Computed values

Task: estimate the PBEsol on HSE06 geometries result for the In<sub>Ga</sub>–Mn<sub>Ga</sub> center in gallium(III) nitride (GaN) (charge -1, spin 5/2, about Cs symmetry, nucleus: Ga with 4 N at 1.89 to 1.96 Å, 3.24 Å from the atom with the most spin, mean of 2 alike).
Answer: nuclear quadrupole coupling constant (NQCC) of gallium-69 -12.4 MHz and Voronoi spin population of the atom 0.015 electrons